When CrMn4Mo (space group F-43m, cubic) is calculated with r²SCAN, the heat of formation is 0.23 eV per atom.